Simulation summary

Calculations on substitutional Si on the Ge site at the I3 (T2) (0001) stacking fault in germanium (Ge) (P63/mmc) (charge 0) with r2SCAN (VASP) yield a silicon Bader net charge at the nearest site to the fault plane of 0.3 e, a distance from Si on the site closest to the fault plane to its nearest Ge neighbor of 2.412 Å, an off-site shift Δr(Si) at the site closest to the fault of 0.00 Å, a Bader charge of Si far from the fault of 0.3 e, a shortest Si–Ge bond length far from the fault of 2.412 Å and an off-center displacement of Si far from the fault of 0.00 Å.
With r2SCAN on r2SCAN+rVV10 geometries, we obtain for a Si atom (bonded to H and 3 C) of intact adsorbed SiHMe3 on bare α-Al2O3(0001) (coverage 0.73 per nm²) (remark: at best metastable, as a reacted form is lower) a Bader atomic charge q(Si) in the electronic ground state of 2.75 e, a final-state Bader charge of Si, including the core-hole charge of 1.79 e and a number of electrons gained by the adsorbate on core-hole formation from Bader analysis, which overestimates the charge transfer of 0.11.
With r2SCAN on r2SCAN+rVV10 geometries, we obtain for a surface Si atom (bonded to 3 Co and 2 Si, and to Cl of the adsorbate; level with the adsorbate-free surface's top heavy atom) beside reacted InCl3 (split into Cl2In (on Co and Si) and Cl (on Co and Si)) on CoSi2(111) (bare, Si-Co-Si termination) (coverage 0.91 per nm²) (remark: other products may be lower) a Bader atomic charge q(Si) in the electronic ground state of 0.90 e and a final-state Bader charge of Si, including the core-hole charge of -0.03 e.
Calculations on B on Si's site in α-quartz SiO2 (P3221) (charge -1, atom: Si with 4 O at 1.58 to 1.64 Å, 2.9 Å from the defect) with r²SCAN yield a ground-state q_Bader(Si) of 3.23 e and a change in Si Bader charge relative to the perfect crystal of 0.00 e.
Calculations on a surface Si atom (bonded to 4 Si; 1.2 Å below the surface's top heavy atom; one of 8 alike) of H-terminated Si(100)-(2×1) (one H per dimer atom) with r2SCAN on r2SCAN+rVV10 geometries yield a Bader atomic charge q(Si) in the electronic ground state of 0.02 e and a final-state Bader charge of Si, including the core-hole charge of -1.51 e.
Calculations on a pair made of F substituting for C and B substituting for Si in 4H-silicon carbide (P63mc) (4H polytype, charge +2, on the Si site with 4 C at 1.88 to 1.89 Å and the C site with 4 Si at 1.88 to 1.90 Å) with r²SCAN yield a mean Bader charge on 3 Si atoms at 3.8 Å from the defect centre of 2.72 e, a mean Bader charge on 2 C atoms at 3.8 Å from the defect centre of -2.73 e and a mean Bader charge on 2 C atoms at 4.0 Å from the defect centre of -2.73 e.
With r2SCAN on r2SCAN+rVV10 geometries, we obtain for a surface Si atom (bonded to 3 N, and to S of the adsorbate; 0.1 Å below the adsorbate-free surface's top heavy atom) beside reacted H2S (split into SH (on Si) and H (on N)) on clean (0001) surface of β-Si3N4 (coverage 0.67 per nm²) (remark: the surface is metastable, as it has a lower form; other products may be lower) a Bader atomic charge q(Si) in the electronic ground state of 2.97 e and a final-state Bader charge of Si, including the core-hole charge of 2.51 e.
With r2SCAN on r2SCAN+rVV10 geometries, we obtain for a Si atom (bonded to 3 H and N) of intact adsorbed SiH3(NiPr2) on pristine RuAl(110) (coverage 1.00 per nm²) (remark: at best metastable, as a reacted form is lower; the hole is probably overscreened in this small cell; a charge-transfer final state, so the main line may lie higher) a final-state Bader charge of Si, including the core-hole charge of 2.03 e and a number of electrons gained by the adsorbate on core-hole formation from Bader analysis, which overestimates the charge transfer of 0.41.
With r2SCAN on r2SCAN+rVV10 geometries, we obtain for a Si atom (bonded to 3 O and C, and to O of the surface) of intact adsorbed Si(nPr)(OMe)3 on hydroxylated monoclinic HfO2(-111) surface (2.3 terminal OH/nm², 2.3 bridging OH/nm²) (coverage 0.76 per nm²) a Bader atomic charge q(Si) in the electronic ground state of 3.08 e, a final-state Bader charge of Si, including the core-hole charge of 2.80 e and a number of electrons gained by the adsorbate on core-hole formation from Bader analysis, which overestimates the charge transfer of 0.31.
Calculations on a surface Si atom (bonded to 3 Si and 4 Ti, and to O of the adsorbate; level with the adsorbate-free surface's top heavy atom) beside intact adsorbed HCOOH on pristine (001) facet of C54-type TiSi2 (coverage 0.64 per nm²) with r2SCAN on r2SCAN+rVV10 geometries (remark: the thin slab distorts; the surface is metastable, as it has a lower form) yield a Bader atomic charge q(Si) in the electronic ground state of 0.13 e and a final-state Bader charge of Si, including the core-hole charge of -0.42 e.
With r²SCAN, we obtain for a pair made of an O vacancy and Si substituting for Zr in baddeleyite (zirconia) (charge +2, on the O site with 4 Zr at 2.15 to 2.27 Å and the O site with 3 Zr at 2.05 to 2.16 Å, atom: Si with 4 O at 1.66 to 1.70 Å, part of the defect) a ground-state q_Bader(Si) of 3.17 e.
With r²SCAN, we obtain for a Si atom (bonded to 4 O at 1.63 to 1.67 Å; 2.3 Å from the defect's centre; 3.5 Å into the amorphous SiO2 from the electrode's outer plane) at interstitial H (2.3 Å into the amorphous SiO2 from the electrode's outer plane) in a stack of a-HfO2/a-SiO2 capacitor with TiN(001) top and bottom electrodes and an extra 1.7 O atoms per nm² (remark: one small model of the interface) a net atomic charge of Si from Bader analysis of the ground state of 3.35 e and a screening charge (electrons gained) on the core-hole atom in bands within roughly 1 eV of EF of 0.01.
Calculations on Si diffusing by the vacancy mechanism in copper (Cu) (Fm-3m) (on Cu's site, paired with a vacancy of Cu) with r²SCAN yield a Bader charge on Si in the most stable configuration of 0.12 e, a magnetic moment of Si in the lowest-energy state of 0.0 μB, a relaxation volume in the lowest-energy state of -3.2 Å^3 and a shortest Si–Cu interatomic distance in the most stable configuration of 2.48 Å.
Calculations on a Si atom (in SiH; bonded to H, and to 3 Co of the surface) of reacted SiH2I2 (split into SiH (on Co), H (on Co) and 2 × I (on Co)) on clean Co(0001) (coverage 1.19 per nm²) with r2SCAN on r2SCAN+rVV10 geometries (remark: other products may be lower) yield a Bader atomic charge q(Si) in the electronic ground state of 0.94 e, a final-state Bader charge of Si, including the core-hole charge of -0.06 e and a number of electrons gained by the adsorbate on core-hole formation from Bader analysis, which overestimates the charge transfer of 1.65.
Calculations on a pair made of Si substituting for In and Si substituting for In in bixbyite indium oxide (charge +2, on the In site with 6 O at 2.13 to 2.23 Å, atom: Si with 4 O at 1.66 to 1.69 Å, part of the defect) with r²SCAN yield a ground-state q_Bader(Si) of 3.16 e.
With r2SCAN on r2SCAN+rVV10 geometries, we obtain for a surface Si atom (bonded to 4 Ni and Si, and to C of the adsorbate; level with the adsorbate-free surface's top heavy atom) beside intact adsorbed HCOOH on bare NiSi(010), in the setting Pnma, whose b is the shortest axis (coverage 0.89 per nm²) (remark: the thin slab distorts; the surface is metastable, as it has a lower form) a Bader atomic charge q(Si) in the electronic ground state of 0.89 e and a final-state Bader charge of Si, including the core-hole charge of -0.01 e.